Simulation summary

formula	symmetry	method	result
rhombohedral CdMg$_2$S$_2$Se	R3m, rhombohedral	r2SCAN	formation energy -1.3 eV/atom
rhombohedral Ti$_2$Ru$_3$Sb$_2$	R3m, rhombohedral	PET-MAD-S 1.6 (machine-learned potential)	bulk modulus 171 GPa